Ta10W8CoRu [I4/mmm]
functional: r2SCAN+rVV10
V/N: 16.3 Å^3/atom

La3Al5SnO14 [P321]
functional: MACE-MPA-0 (machine-learned potential)
V/N: 13.0 Å^3/atom

HgZn4S3Se2 [Imm2]
functional: PET-OMat-S+D3(BJ) (machine-learned potential)
V/N: 21.9 Å^3/atom

Sc4SbAs3O12 [R3m]
functional: DFT (PBEsol)
V/N: 14.4 Å^3/atom

VWC2 [Imm2]
functional: PET-OMat-S (machine-learned potential)
V/N: 9.9 Å^3/atom

V2OH2F2 [C2/c]
functional: r2SCAN meta-GGA
V/N: 10.9 Å^3/atom

Y3MgZnGa [Cm]
functional: SevenNet-l3i5 (machine-learned potential)
V/N: 24.1 Å^3/atom

Pt5Sn [C2/m]
functional: MACE-MPA-0 (machine-learned potential)
V/N: 16.4 Å^3/atom